Simulation summary

## Fr2Tl3I5 (C2/m), neutral Tl vacancy (V_Tl) (6-fold site), 30-atom simulation cell
r2SCAN results
mean outward shift of the defect site's first shell of neighbours: 0.181 Å
largest shift of a host atom: 0.435 Å

## Mg2Ir5ZnB2 (P4/mbm), neutral B vacancy (V_B), 40-atom simulation cell
r2SCAN results
mean outward shift of the defect site's first shell of neighbours: -0.045 Å
largest shift of a host atom: 0.109 Å

## Cs2Mn3Te4 (Ibam), neutral Mn vacancy (V_Mn) (site 2 of 2), 36-atom simulation cell
r2SCAN results
remark: not the ground state
mean outward shift of the defect site's first shell of neighbours: 0.123 Å
largest shift of a host atom: 0.215 Å

## hexagonal Cu3P, neutral Cu vacancy (V_Cu) (site 4 of 4), 24-atom simulation cell
r2SCAN results
mean outward shift of the defect site's first shell of neighbours: -0.032 Å
largest shift of a host atom: 0.121 Å

## MgZn6O7 (Imm2), neutral O vacancy (V_O) (site 3 of 4), 28-atom simulation cell
r2SCAN results
mean outward shift of the defect site's first shell of neighbours: -0.193 Å
largest shift of a host atom: 0.247 Å

## YNb3Fe8 (P3m1), neutral Nb-on-Fe antisite (Nb_Fe) (next to 6 Fe, 4 Nb and 2 Y), 36-atom simulation cell
r2SCAN results
mean outward shift of the defect site's first shell of neighbours: 0.055 Å
largest shift of a host atom: 0.087 Å

## ZrRh2Cu (Fm-3m), neutral Zr vacancy (V_Zr), 32-atom simulation cell
r2SCAN results
mean outward shift of the defect site's first shell of neighbours: -0.191 Å
largest shift of a host atom: 0.191 Å

## SnGe2N4 (I-42d), neutral N vacancy (V_N), 28-atom simulation cell
HSE06 results
mean outward shift of the defect site's first shell of neighbours: -0.096 Å
largest shift of a host atom: 0.343 Å

## Sc2Ga3AlN6 (P2/m), neutral Ga vacancy (V_Ga) (site 2 of 2), 24-atom simulation cell
r2SCAN results
mean outward shift of the defect site's first shell of neighbours: 0.149 Å
largest shift of a host atom: 0.241 Å

## MgGaSnN3 (Cc), neutral Sn vacancy (V_Sn), 36-atom simulation cell
r2SCAN results
mean outward shift of the defect site's first shell of neighbours: 0.240 Å
largest shift of a host atom: 0.258 Å

## Hf5Ti5Ge6 (Amm2), neutral Hf vacancy (next to 5 Ge, 6 Hf and 4 Ti), 32-atom cell
r2SCAN results
mean outward shift of the defect site's first shell of neighbours: -0.025 Å
largest shift of a host atom: 0.142 Å

## LiCd2GaS4 (I-42m), neutral Ga vacancy (V_Ga), 32-atom simulation cell
r2SCAN results
mean outward shift of the defect site's first shell of neighbours: -0.036 Å
largest shift of a host atom: 0.072 Å

## LiAuP2 (Cc), neutral Li-on-P antisite (Li_P) (5-fold site), 32-atom simulation cell
PBEsol results
mean outward shift of the defect site's first shell of neighbours: -0.131 Å
largest shift of a host atom: 0.757 Å

## Ga2Al2As3Sb (Cm), neutral Ga vacancy (site 1 of 4), 48-atom cell
r2SCAN results
mean outward shift of the defect site's first shell of neighbours: -0.092 Å
largest shift of a host atom: 0.110 Å

## Ca4RhPd3 (P4/mmm), neutral Pd-on-Rh antisite (Pd_Rh), 32-atom simulation cell
r2SCAN results
mean outward shift of the defect site's first shell of neighbours: 0.034 Å
largest shift of a host atom: 0.034 Å

## La2RhAu3Zn4 (P-4m2), neutral Zn-on-Au antisite (Zn_Au) (4-fold site), 30-atom simulation cell
r2SCAN results
mean outward shift of the defect site's first shell of neighbours: -0.055 Å
largest shift of a host atom: 0.249 Å

## Ca2Pd3Zn (R-3m), neutral Zn vacancy (V_Zn), 24-atom simulation cell
r2SCAN results
mean outward shift of the defect site's first shell of neighbours: 0.025 Å
largest shift of a host atom: 0.060 Å

## LaNiGeN (P4/nmm), neutral La vacancy (V_La), 32-atom simulation cell
r2SCAN results
mean outward shift of the defect site's first shell of neighbours: 0.168 Å
largest shift of a host atom: 0.197 Å

## LaAsS (Pnma), neutral As-on-S antisite (As_S), 48-atom simulation cell
r2SCAN results
mean outward shift of the defect site's first shell of neighbours: 0.053 Å
largest shift of a host atom: 0.061 Å

## ordered W0.25Mo0.75SSe (P-6m2), neutral Se vacancy (V_Se) (next to 3 Mo), 36-atom simulation cell
HSE06+D3 results
mean outward shift of the defect site's first shell of neighbours: -0.035 Å
largest shift of a host atom: 0.045 Å

## Ga2Al4N3P3 (P3m1), neutral Ga vacancy (V_Ga) (3-fold site), 48-atom simulation cell
r2SCAN results
mean outward shift of the defect site's first shell of neighbours: 0.344 Å
largest shift of a host atom: 0.349 Å

## BaSrBiF2 (I4mm), neutral Ba vacancy, 25-atom cell
PBEsol results
mean outward shift of the defect site's first shell of neighbours: 0.104 Å
largest shift of a host atom: 0.434 Å

## Cd6SeTe5 (P3m1), neutral Cd vacancy (site 2 of 6), 36-atom cell
r2SCAN results
mean outward shift of the defect site's first shell of neighbours: -0.222 Å
largest shift of a host atom: 0.277 Å

## ordered InP0.125As0.75Sb0.125 (Fmm2), neutral Sb-on-As antisite (Sb_As) (site 2 of 2), 32-atom simulation cell
r2SCAN results
mean outward shift of the defect site's first shell of neighbours: 0.129 Å
largest shift of a host atom: 0.143 Å